Calculations on C on N's site in BN in F-43m (charge -1) with DFT-r2SCAN yield a mean QTAIM charge q(B) of 4 atoms 1.6 Å from the centre of the defect of 2.09 e and a mean QTAIM charge q(N) of 12 atoms 2.6 Å from the centre of the defect of -2.20 e.